Simulation summary

| Compound | Space group | Case | Functional | Remark | Segregation energy in a hexagonally stacked layer 0.0 Å from the fault centre [eV] | Site energy at 2.4 Å from the fault center (cubic stacking) [eV] | Site energy at 4.8 Å from the fault center (cubic stacking) [eV] |
|---|---|---|---|---|---|---|---|
| cubic Ag | Fm-3m | Ga replacing Ag at the coherent twin interface with (111) twin plane, bulk site taken as the zero of energy | r2SCAN (VASP) | not checked against measurements | -0.019 | 0.000 | 0.000 |